First-principles data

Formula; Space group; Functional; Formation energy [eV/atom]
La(OH)Se; P2₁/m, No. 11; r2SCAN; -2.22
Zn2B2O5; P-1; r2SCAN; -2.16
CsI₂Br; Pnma, No. 62; r²SCAN+rVV10; -1.06
K2Na2ZnP2; R-3m; r²SCAN+rVV10; -0.48
ScPt₂Sn; Fm-3m, No. 225; PBEsol; -0.90
BaNdO(BO₃); Amm2, No. 38; r2SCAN; -3.23
YAlN₂; I-42d, No. 122; r2SCAN; -1.54
Zr₅HTe₄; I4/m, No. 87; optB86b-vdW; -0.85